DFT results

With HSE06, we obtain for migration of the Cu interstitial in zincblende BAs (charge state +1) a migration barrier for 3D diffusion of 1.20 eV.